Calculated properties

At the r2SCAN level, a neutral P monovacancy in cubic gallium phosphide (P-rich) shows a formation energy of 4.1 eV. At the r2SCAN level, a neutral Rh vacancy in V2NiRh5 in I4/mmm (site 2b at 0 0 0.5, Rh-rich) shows a formation energy of 2.5 eV. At the r²SCAN+rVV10 level, a neutral Te vacancy in Sb4SiTe7 in P-3m1 (site 2c at 0 0 0.22, Te-rich) shows a formation energy of 1.4 eV. At the r2SCAN level, a neutral Ir vacancy in Y10IrAl3 in P63/mmc (Ir-rich) shows a formation energy of 3.2 eV. At the r2SCAN level, a neutral O monovacancy in calcium zirconate in R3c, #161 (O-rich) shows a formation energy of 7.1 eV. At the r2SCAN level, a neutral Pd monovacancy in Ge8 Pd21 in I4<sub>1</sub>/a, #88 (site 16f at 0.05 0.34 0.73, Pd-rich) shows a formation energy of 0.9 eV. At the r²SCAN+rVV10 level, a neutral As monovacancy in Al1 As3 Sr3 in Cmce, #64 (site 8f at 0 0.21 0.4, As-rich) shows a formation energy of 3.6 eV. At the r2SCAN level, a neutral O monovacancy in cubic SrNbO<sub>3</sub> (O-rich) shows a formation energy of 6.4 eV. According to r2SCAN, a neutral O vacancy in Rb2Os3O5Cl7 in C2/c (site 4a at 0 0 0, O-rich) has a formation energy of 3.7 eV. At the r2SCAN level, a neutral Y monovacancy in Al4 Ge2 Ni1 Y1 in R-3m, #166 (Y-rich) shows a formation energy of 4.1 eV. At the r2SCAN level, a neutral Sb monovacancy in schafarzikite-type zinc antimonite (Sb-rich) shows a formation energy of 4.9 eV. At the r2SCAN level, a neutral Ir monovacancy in ThCr2Si2-type YIr<sub>2</sub>Si<sub>2</sub> (Ir-rich) shows a formation energy of 2.4 eV. According to r²SCAN+U, a neutral Sr monovacancy in B6 Mn1 O18 Sr6 Y1 in P-1, #2 (site 2i at 0.27 0.65 0.16, Sr-rich) has a formation energy of 7.8 eV. At the r2SCAN level, a neutral Sr monovacancy in B6 O18 Sr7 Zr1 in R-3, #148 (site 18f at 0.04 0.46 0.32, Sr-rich) shows a formation energy of 10.0 eV. According to r2SCAN, a neutral Mn vacancy in stannite Cu2MnSnSe4 in I-42m (Mn-rich) has a formation energy of 1.9 eV. At the r2SCAN level, a neutral N monovacancy in Ag3 N1 O3 Se1 in R3c, #161 (N-rich) shows a formation energy of -1.0 eV. According to r²SCAN+rVV10, a neutral Ag monovacancy in Ag1 P2 S6 Sc1 in P-31c, #163 (Ag-rich) has a formation energy of 1.2 eV. At the r2SCAN level, a neutral Bi vacancy in SrBi6O4(PO4)4 in P-1 (site 2i at 0.19 0.7 0.67, Bi-rich) shows a formation energy of 6.6 eV. At the r2SCAN level, a neutral C vacancy in tetragonal YC2 in I4/mmm (C-rich) shows a formation energy of 0.5 eV. At the r2SCAN level, a neutral Sn vacancy in HfSnO4 in Cmmm (Sn-rich) shows a formation energy of 11.8 eV. At the r2SCAN level, a neutral Sr monovacancy in B1 Cl1 N2 Sr2 in Pnma, #62 (site 4c at 0.17 0.25 0.56, Sr-rich) shows a formation energy of 6.8 eV. According to r2SCAN, a neutral Ta monovacancy in B4 Mn2 Ta1 in Immm, #71 (Ta-rich) has a formation energy of 3.2 eV. According to r²SCAN+rVV10, a neutral Cd monovacancy in Al1 As1 Cd1 Se1 in R3m, #160 (Cd-rich) has a formation energy of 2.9 eV. At the r2SCAN level, a neutral Ti monovacancy in N8 Si1 Ti7 in Fm-3m, #225 (site 4a at 0 0 0, Ti-rich) shows a formation energy of 1.1 eV.